1. Co(0001) under 3% of biaxial compression: RPBE surface d-band centre of Co, referenced to the Fermi energy -1.43 eV